Simulation summary

At the r²SCAN+SOC level, Sn_Mg (12-fold site) in BaMg₆Al₂ (P4/mmm, No. 123) (1 out of 48) (remark: doubtful: it includes the strain energy of another functional's geometry) shows a substitutional energy of -0.57 eV. At the GGA-PBEsol level, Sr₂Al₂O₅ (Ima2, No. 46) shows a V/N of 12.4 A^3/atom. According to vdW-DF3-opt1, TiRu₆Si₅(010) (Cmmm, No. 65) (d_slab = 18.7 Å) (remark: doubtful: it includes the strain energy of another functional's geometry) has a γ_surf of 1.82 J/m2. At the GGA-PBEsol level, Ga2Al3O8 (C2/m) shows a V/N of 9.8 A^3/atom.